Relaxed structures from a DFT study of interstitial Ag at the 30° Shockley partial in Ge (Fd-3m)

They can include metastable forms and reference structures, such as a clean host or a free molecule. Learned potentials proposed many of the starting structures, and made any amorphous part.

The defect in the perfect supercell (AgGe576), relaxed in r2SCAN:
577
Lattice="20.8635 -19.6703 0 20.8635 19.6703 0 0 0 16.0607" pbc="T T T"
Ge 13.909 -9.833 -0.002
Ge 9.275 -6.556 -0.001
Ge 16.226 -6.556 -0.002
Ge 30.124 -6.552 -0.002
Ge 4.639 -3.277 -0.001
Ge 11.591 -3.279 -0.001
Ge 18.544 -3.28 -0.001
Ge 6.952 -0.003 -0.001
Ge 13.907 -0.005 -0.001
Ge 20.863 -0.004 -0.001
Ge 27.815 0.002 -0.002
Ge 20.866 2.453 -0.001
Ge 9.263 3.266 -0.002
Ge 16.226 3.264 -0.001
Ge 23.183 3.275 -0.001
Ge 30.135 3.281 -0.002
Ge 23.188 5.733 -0.002
Ge 18.547 6.526 -0.001
Ge 25.504 6.557 -0.001
Ge 25.508 9.014 -0.001
Ge 13.77 9.787 0
Ge 20.893 9.842 -0.001
Ge 27.824 9.836 -0.001
Ge 27.822 12.294 -0.002
Ge 23.195 13.118 -0.001
Ge 16.223 13.268 0.001
Ge 19.703 -16.387 2.006
Ge 19.702 -13.93 2.006
Ge 26.651 -13.935 2.006
Ge 15.067 -13.111 2.006
Ge 22.019 -13.111 2.006
Ge 15.067 -10.653 2.005
Ge 22.017 -10.654 2.005
Ge 28.951 -10.659 2.011
Ge 10.434 -9.833 2.006
Ge 17.384 -9.834 2.006
Ge 24.333 -9.834 2.006
Ge 31.261 -9.829 2.029
Ge 10.433 -7.376 2.006
Ge 17.385 -7.376 2.006
Ge 24.335 -7.377 2.006
Ge 31.278 -7.371 2.009
Ge 12.75 -6.556 2.006
Ge 19.702 -6.557 2.006
Ge 26.651 -6.555 2.006
Ge 33.593 -6.544 2.027
Ge 5.797 -4.097 2.006
Ge 12.75 -4.099 2.006
Ge 19.703 -4.099 2.006
Ge 26.654 -4.097 2.005
Ge 33.602 -4.086 2.008
Ge 8.114 -3.278 2.006
Ge 15.067 -3.28 2.006
Ge 22.02 -3.28 2.006
Ge 28.971 -3.275 2.007
Ge 35.914 -3.25 2.03
Ge 1.161 -0.813 2.006
Ge 8.112 -0.821 2.006
Ge 15.067 -0.822 2.006
Ge 22.023 -0.823 2.006
Ge 28.974 -0.817 2.006
Ge 35.927 -0.795 2.011
Ge 3.479 0.003 2.007
Ge 10.43 -0.004 2.007
Ge 17.385 -0.005 2.007
Ge 24.339 -0.001 2.006
Ge 31.291 0.005 2.006
Ge 38.25 0.009 2.008
Ge 3.475 2.46 2.006
Ge 10.426 2.452 2.006
Ge 17.387 2.452 2.008
Ge 24.343 2.457 2.006
Ge 31.294 2.462 2.006
Ge 38.249 2.466 2.006
Ge 5.792 3.277 2.006
Ge 12.744 3.268 2.007
Ge 19.706 3.267 2.009
Ge 26.659 3.279 2.006
Ge 33.611 3.284 2.006
Ge 12.74 5.725 2.011
Ge 19.715 5.724 2.009
Ge 26.663 5.736 2.006
Ge 33.613 5.741 2.005
Ge 15.064 6.525 2.008
Ge 8.104 6.553 2.008
Ge 22.03 6.553 2.007
Ge 28.979 6.558 2.006
Ge 15.043 8.981 2.043
Ge 22.04 9.011 2.008
Ge 28.982 9.016 2.006
Ge 24.354 9.836 2.009
Ge 17.409 12.329 2.043
Ge 24.348 12.294 2.008
Ge 19.732 13.126 2.007
Ge 26.665 13.115 2.007
Ge 19.712 15.584 2.011
Ge 22.03 16.4 2.007
Ge 17.449 9.789 2.117
Ge 20.864 -19.666 4.014
Ge 20.861 -17.208 4.013
Ge 23.179 -16.39 4.014
Ge 16.226 -13.929 4.013
Ge 23.177 -13.933 4.013
Ge 18.543 -13.111 4.014
Ge 25.493 -13.114 4.014
Ge 11.593 -10.653 4.013
Ge 18.542 -10.653 4.013
Ge 25.486 -10.656 4.015
Ge 13.909 -9.833 4.013
Ge 20.859 -9.834 4.013
Ge 27.8 -9.834 4.019
Ge 13.909 -7.376 4.013
Ge 20.86 -7.377 4.013
Ge 27.807 -7.376 4.014
Ge 9.276 -6.555 4.014
Ge 16.226 -6.556 4.013
Ge 23.177 -6.557 4.013
Ge 30.123 -6.553 4.018
Ge 9.274 -4.098 4.013
Ge 16.226 -4.099 4.013
Ge 23.179 -4.1 4.013
Ge 30.129 -4.094 4.014
Ge 37.092 -4.085 4.02
Ge 4.64 -3.276 4.015
Ge 11.591 -3.279 4.014
Ge 18.544 -3.28 4.014
Ge 25.496 -3.278 4.014
Ge 32.445 -3.269 4.018
Ge 4.637 -0.818 4.014
Ge 11.59 -0.822 4.014
Ge 18.545 -0.823 4.014
Ge 25.499 -0.82 4.013
Ge 32.45 -0.812 4.015
Ge 39.409 -0.813 4.014
Ge 6.954 0 4.014
Ge 13.907 -0.004 4.015
Ge 20.863 -0.006 4.015
Ge 27.815 0.001 4.014
Ge 34.766 0.015 4.02
Ge 6.951 2.458 4.013
Ge 13.906 2.453 4.015
Ge 20.867 2.451 4.015
Ge 27.819 2.459 4.013
Ge 34.77 2.47 4.015
Ge 9.269 3.276 4.014
Ge 16.226 3.267 4.017
Ge 23.183 3.275 4.015
Ge 30.135 3.281 4.014
Ge 37.089 3.284 4.015
Ge 9.265 5.734 4.014
Ge 16.225 5.724 4.021
Ge 23.188 5.733 4.015
Ge 30.138 5.738 4.013
Ge 18.551 6.521 4.024
Ge 11.583 6.553 4.017
Ge 25.505 6.556 4.015
Ge 32.454 6.56 4.013
Ge 11.577 9.01 4.02
Ge 25.51 9.014 4.015
Ge 13.89 9.842 4.034
Ge 20.901 9.842 4.023
Ge 27.825 9.837 4.015
Ge 13.9 12.299 4.022
Ge 20.875 12.3 4.021
Ge 27.823 12.294 4.014
Ge 16.213 13.127 4.035
Ge 23.193 13.118 4.017
Ge 23.186 15.576 4.015
Ge 18.547 16.4 4.017
Ge 18.607 8.974 4.106
Ge 19.702 -16.389 6.021
Ge 19.701 -13.931 6.021
Ge 26.653 -13.934 6.021
Ge 15.066 -13.11 6.021
Ge 22.018 -13.112 6.021
Ge 15.067 -10.653 6.021
Ge 22.015 -10.655 6.021
Ge 28.965 -10.656 6.022
Ge 10.436 -9.833 6.021
Ge 17.384 -9.834 6.021
Ge 24.331 -9.835 6.023
Ge 31.281 -9.834 6.025
Ge 10.434 -7.375 6.021
Ge 17.384 -7.376 6.021
Ge 24.334 -7.377 6.021
Ge 31.286 -7.375 6.022
Ge 12.751 -6.556 6.021
Ge 19.701 -6.557 6.021
Ge 26.65 -6.555 6.022
Ge 33.602 -6.551 6.028
Ge 5.799 -4.097 6.021
Ge 12.75 -4.099 6.021
Ge 19.703 -4.1 6.021
Ge 26.654 -4.097 6.021
Ge 33.609 -4.092 6.021
Ge 8.116 -3.277 6.022
Ge 15.067 -3.28 6.022
Ge 22.02 -3.281 6.021
Ge 28.97 -3.275 6.022
Ge 35.925 -3.268 6.025
Ge 1.16 -0.817 6.021
Ge 8.113 -0.82 6.021
Ge 15.068 -0.823 6.021
Ge 22.024 -0.825 6.02
Ge 28.974 -0.817 6.021
Ge 35.929 -0.811 6.022
Ge 3.477 0.002 6.022
Ge 10.431 -0.001 6.022
Ge 17.386 -0.006 6.022
Ge 24.339 -0.001 6.021
Ge 31.29 0.005 6.022
Ge 38.248 0.005 6.022
Ge 3.475 2.459 6.021
Ge 10.429 2.456 6.021
Ge 17.388 2.451 6.023
Ge 24.343 2.456 6.021
Ge 31.294 2.463 6.021
Ge 38.248 2.463 6.021
Ge 5.792 3.278 6.021
Ge 12.747 3.275 6.022
Ge 19.708 3.263 6.026
Ge 26.66 3.278 6.021
Ge 33.61 3.286 6.023
Ge 12.745 5.732 6.022
Ge 19.716 5.719 6.032
Ge 26.664 5.736 6.021
Ge 33.612 5.742 6.021
Ge 8.107 6.556 6.022
Ge 15.063 6.552 6.025
Ge 22.03 6.553 6.024
Ge 28.98 6.558 6.021
Ge 15.062 9.01 6.028
Ge 22.045 9.011 6.031
Ge 28.984 9.016 6.021
Ge 17.377 9.841 6.044
Ge 24.358 9.836 6.026
Ge 17.391 12.3 6.028
Ge 24.35 12.294 6.024
Ge 19.709 13.119 6.025
Ge 26.666 13.116 6.022
Ge 19.707 15.577 6.023
Ge 22.025 16.396 6.022
Ge 20.863 -19.667 8.029
Ge 20.861 -17.209 8.028
Ge 23.179 -16.39 8.029
Ge 16.225 -13.93 8.028
Ge 23.177 -13.933 8.028
Ge 18.542 -13.111 8.028
Ge 25.494 -13.113 8.028
Ge 11.593 -10.652 8.028
Ge 18.541 -10.654 8.028
Ge 25.491 -10.656 8.028
Ge 13.909 -9.833 8.029
Ge 20.857 -9.834 8.029
Ge 27.806 -9.834 8.028
Ge 13.909 -7.376 8.028
Ge 20.859 -7.377 8.028
Ge 27.809 -7.376 8.028
Ge 9.277 -6.555 8.029
Ge 16.226 -6.557 8.029
Ge 23.176 -6.557 8.029
Ge 30.126 -6.554 8.028
Ge 9.275 -4.097 8.028
Ge 16.227 -4.1 8.028
Ge 23.179 -4.1 8.028
Ge 30.131 -4.095 8.028
Ge 37.09 -4.091 8.028
Ge 4.639 -3.276 8.029
Ge 11.592 -3.278 8.029
Ge 18.544 -3.282 8.029
Ge 25.495 -3.277 8.029
Ge 32.447 -3.273 8.028
Ge 4.636 -0.819 8.028
Ge 11.591 -0.821 8.028
Ge 18.546 -0.825 8.028
Ge 25.498 -0.82 8.028
Ge 32.451 -0.815 8.028
Ge 39.408 -0.815 8.028
Ge 6.954 0 8.029
Ge 13.908 -0.003 8.029
Ge 20.865 -0.01 8.029
Ge 27.815 0.002 8.029
Ge 34.768 0.008 8.028
Ge 20.87 2.445 8.029
Ge 6.952 2.458 8.028
Ge 13.908 2.455 8.028
Ge 27.818 2.459 8.028
Ge 34.77 2.465 8.028
Ge 9.269 3.277 8.029
Ge 16.226 3.272 8.029
Ge 23.184 3.274 8.029
Ge 30.134 3.282 8.029
Ge 37.088 3.282 8.029
Ge 9.267 5.735 8.028
Ge 16.228 5.73 8.028
Ge 23.19 5.732 8.029
Ge 30.137 5.739 8.028
Ge 18.546 6.55 8.029
Ge 11.584 6.556 8.029
Ge 25.506 6.556 8.029
Ge 32.453 6.562 8.029
Ge 11.582 9.014 8.028
Ge 18.557 9.009 8.027
Ge 25.517 9.013 8.029
Ge 13.899 9.837 8.029
Ge 20.872 9.837 8.029
Ge 27.83 9.837 8.029
Ge 13.905 12.295 8.028
Ge 20.871 12.295 8.028
Ge 27.825 12.295 8.029
Ge 16.222 13.12 8.029
Ge 23.188 13.117 8.029
Ge 23.185 15.575 8.028
Ge 18.545 16.397 8.029
Ge 19.702 -16.389 10.036
Ge 19.701 -13.931 10.035
Ge 26.653 -13.935 10.035
Ge 15.066 -13.11 10.036
Ge 22.018 -13.112 10.036
Ge 15.067 -10.653 10.036
Ge 22.015 -10.655 10.035
Ge 28.965 -10.656 10.033
Ge 10.436 -9.833 10.037
Ge 17.384 -9.834 10.037
Ge 24.33 -9.834 10.034
Ge 31.28 -9.834 10.031
Ge 10.434 -7.375 10.036
Ge 17.384 -7.376 10.036
Ge 24.334 -7.377 10.035
Ge 31.286 -7.376 10.034
Ge 12.751 -6.556 10.037
Ge 19.701 -6.557 10.037
Ge 26.65 -6.554 10.035
Ge 33.602 -6.55 10.03
Ge 5.799 -4.097 10.036
Ge 12.75 -4.099 10.036
Ge 19.703 -4.1 10.036
Ge 26.654 -4.097 10.035
Ge 33.609 -4.092 10.034
Ge 8.116 -3.277 10.036
Ge 15.067 -3.28 10.037
Ge 22.02 -3.281 10.037
Ge 28.97 -3.275 10.035
Ge 35.925 -3.268 10.031
Ge 1.159 -0.817 10.035
Ge 8.113 -0.82 10.036
Ge 15.068 -0.823 10.036
Ge 22.024 -0.825 10.037
Ge 28.974 -0.817 10.035
Ge 35.929 -0.81 10.033
Ge 3.477 0.002 10.036
Ge 10.431 -0.001 10.036
Ge 17.386 -0.006 10.036
Ge 24.339 -0.001 10.037
Ge 31.29 0.005 10.035
Ge 38.248 0.006 10.035
Ge 3.474 2.459 10.035
Ge 10.429 2.456 10.035
Ge 17.387 2.451 10.034
Ge 24.343 2.456 10.037
Ge 31.294 2.463 10.035
Ge 38.248 2.463 10.035
Ge 5.792 3.278 10.036
Ge 12.747 3.275 10.036
Ge 19.708 3.264 10.033
Ge 26.66 3.278 10.037
Ge 33.609 3.286 10.034
Ge 12.745 5.732 10.033
Ge 19.716 5.719 10.026
Ge 26.663 5.736 10.037
Ge 33.612 5.742 10.035
Ge 8.106 6.556 10.035
Ge 15.064 6.551 10.033
Ge 22.029 6.553 10.036
Ge 28.98 6.558 10.037
Ge 15.062 9.009 10.029
Ge 22.044 9.012 10.026
Ge 28.984 9.016 10.037
Ge 17.376 9.842 10.013
Ge 24.358 9.836 10.033
Ge 17.391 12.301 10.029
Ge 24.35 12.294 10.034
Ge 19.709 13.119 10.034
Ge 26.666 13.116 10.036
Ge 19.707 15.577 10.034
Ge 22.025 16.396 10.036
Ge 18.607 8.974 11.949
Ge 20.864 -19.666 12.043
Ge 20.861 -17.208 12.042
Ge 23.179 -16.39 12.043
Ge 16.226 -13.929 12.043
Ge 23.176 -13.933 12.043
Ge 18.543 -13.111 12.043
Ge 25.493 -13.114 12.042
Ge 11.593 -10.653 12.044
Ge 18.542 -10.653 12.043
Ge 25.486 -10.656 12.04
Ge 13.909 -9.834 12.045
Ge 20.859 -9.834 12.044
Ge 27.8 -9.834 12.037
Ge 13.909 -7.376 12.044
Ge 20.86 -7.377 12.043
Ge 27.807 -7.375 12.041
Ge 9.275 -6.555 12.044
Ge 16.226 -6.556 12.044
Ge 23.177 -6.557 12.044
Ge 30.123 -6.552 12.038
Ge 9.274 -4.098 12.043
Ge 16.227 -4.099 12.044
Ge 23.179 -4.1 12.044
Ge 30.129 -4.094 12.042
Ge 37.091 -4.085 12.035
Ge 4.64 -3.275 12.043
Ge 11.591 -3.279 12.044
Ge 18.544 -3.28 12.044
Ge 25.496 -3.278 12.044
Ge 32.446 -3.269 12.039
Ge 4.637 -0.818 12.043
Ge 11.589 -0.822 12.043
Ge 18.546 -0.823 12.043
Ge 25.499 -0.82 12.044
Ge 32.45 -0.812 12.041
Ge 39.409 -0.813 12.041
Ge 6.954 0 12.043
Ge 13.908 -0.004 12.044
Ge 20.863 -0.005 12.044
Ge 27.815 0.001 12.044
Ge 34.765 0.015 12.036
Ge 6.951 2.458 12.043
Ge 13.907 2.453 12.042
Ge 20.867 2.452 12.043
Ge 27.819 2.459 12.044
Ge 34.769 2.47 12.04
Ge 9.269 3.276 12.043
Ge 16.226 3.268 12.042
Ge 23.183 3.275 12.044
Ge 30.135 3.281 12.044
Ge 37.089 3.284 12.043
Ge 9.265 5.734 12.041
Ge 16.225 5.725 12.036
Ge 23.188 5.733 12.042
Ge 30.138 5.738 12.044
Ge 18.551 6.521 12.036
Ge 11.583 6.552 12.04
Ge 25.504 6.556 12.044
Ge 32.454 6.56 12.044
Ge 11.577 9.01 12.034
Ge 25.51 9.014 12.042
Ge 13.89 9.842 12.023
Ge 20.901 9.842 12.036
Ge 27.825 9.836 12.044
Ge 13.901 12.298 12.034
Ge 20.875 12.3 12.037
Ge 27.823 12.294 12.043
Ge 16.213 13.127 12.023
Ge 23.193 13.118 12.042
Ge 23.187 15.576 12.042
Ge 18.547 16.4 12.04
Ge 17.452 9.788 13.94
Ge 26.651 -13.935 14.05
Ge 28.95 -10.658 14.044
Ge 31.26 -9.829 14.026
Ge 31.278 -7.37 14.047
Ge 33.594 -6.545 14.03
Ge 33.602 -4.086 14.048
Ge 35.914 -3.249 14.026
Ge 1.162 -0.812 14.05
Ge 35.926 -0.794 14.043
Ge 38.25 0.009 14.048
Ge 10.425 2.452 14.05
Ge 17.387 2.452 14.05
Ge 38.249 2.466 14.05
Ge 12.739 5.724 14.045
Ge 19.715 5.725 14.049
Ge 8.104 6.554 14.049
Ge 15.044 8.981 14.013
Ge 22.039 9.01 14.05
Ge 17.408 12.329 14.014
Ge 24.348 12.294 14.05
Ge 19.713 15.584 14.045
Ge 19.703 -16.387 14.05
Ge 19.702 -13.93 14.05
Ge 15.067 -13.111 14.051
Ge 22.019 -13.111 14.051
Ge 15.068 -10.653 14.051
Ge 22.017 -10.654 14.051
Ge 10.434 -9.833 14.052
Ge 17.384 -9.834 14.052
Ge 24.333 -9.834 14.051
Ge 10.433 -7.376 14.051
Ge 17.385 -7.376 14.051
Ge 24.335 -7.377 14.051
Ge 12.75 -6.556 14.052
Ge 19.702 -6.557 14.052
Ge 26.651 -6.555 14.05
Ge 5.797 -4.098 14.051
Ge 12.75 -4.099 14.051
Ge 19.703 -4.099 14.051
Ge 26.654 -4.097 14.051
Ge 8.114 -3.279 14.052
Ge 15.067 -3.28 14.052
Ge 22.02 -3.28 14.052
Ge 28.971 -3.275 14.05
Ge 8.111 -0.822 14.051
Ge 15.067 -0.822 14.051
Ge 22.023 -0.822 14.052
Ge 28.975 -0.818 14.051
Ge 3.479 0.004 14.051
Ge 10.429 -0.004 14.051
Ge 17.386 -0.005 14.051
Ge 24.339 -0.001 14.052
Ge 31.291 0.004 14.051
Ge 3.475 2.461 14.05
Ge 24.342 2.457 14.051
Ge 31.294 2.462 14.051
Ge 5.792 3.278 14.05
Ge 12.744 3.267 14.051
Ge 19.706 3.267 14.051
Ge 26.659 3.279 14.052
Ge 33.611 3.284 14.051
Ge 26.662 5.736 14.051
Ge 33.613 5.741 14.051
Ge 15.063 6.526 14.05
Ge 22.03 6.552 14.051
Ge 28.979 6.558 14.052
Ge 28.982 9.016 14.052
Ge 24.353 9.836 14.05
Ge 19.731 13.126 14.051
Ge 26.664 13.115 14.052
Ge 22.031 16.401 14.05
Ge 20.872 -19.656 16.059
Ge 20.865 -17.201 16.058
Ge 23.183 -16.386 16.059
Ge 16.226 -13.93 16.059
Ge 23.179 -13.93 16.058
Ge 18.543 -13.111 16.059
Ge 25.495 -13.112 16.059
Ge 11.592 -10.653 16.059
Ge 18.543 -10.653 16.059
Ge 25.49 -10.655 16.058
Ge 20.859 -9.834 16.059
Ge 27.806 -9.833 16.059
Ge 13.909 -7.376 16.059
Ge 20.86 -7.377 16.059
Ge 27.808 -7.375 16.058
Ge 23.177 -6.557 16.059
Ge 9.273 -4.098 16.059
Ge 16.226 -4.099 16.059
Ge 23.179 -4.099 16.059
Ge 30.129 -4.094 16.058
Ge 37.091 -3.962 16.056
Ge 25.496 -3.277 16.059
Ge 32.445 -3.27 16.059
Ge 4.635 -0.82 16.059
Ge 11.589 -0.822 16.059
Ge 18.545 -0.822 16.059
Ge 25.499 -0.82 16.059
Ge 32.451 -0.813 16.058
Ge 39.417 -0.794 16.058
Ge 34.767 0.009 16.059
Ge 6.946 2.453 16.058
Ge 13.905 2.452 16.059
Ge 27.818 2.459 16.059
Ge 34.771 2.466 16.058
Ge 37.089 3.283 16.059
Ge 9.252 5.721 16.058
Ge 16.227 5.721 16.058
Ge 30.137 5.739 16.059
Ge 11.573 6.523 16.059
Ge 32.454 6.56 16.059
Ge 11.467 8.975 16.057
Ge 18.592 8.981 16.058
Ag 16.22 10.67 16.055
Ge 13.861 12.328 16.059
Ge 20.878 12.297 16.058
Ge 23.185 15.576 16.058
Ge 18.575 16.421 16.059
